Calculated properties

Q: What does r2SCAN ΔSCF on r2SCAN+rVV10 geometries give for a surface Mg atom (bonded to 5 O, and to N of the adsorbate; 0.1 Å above the adsorbate-free surface's top heavy atom; one of 2 alike) beside intact adsorbed SiMe2(NMe2)2 on MgO(100) (clean surface) (areal coverage of 0.71 per square nanometer) (remark: its lab check passed, but had no case like this; its calibration, in a metal, may not carry over)?
A: The core-level Mg 2p3/2 binding energy (from the vacuum level of the adsorbate-free surface, calibrated to one measured line) is 53.63 eV.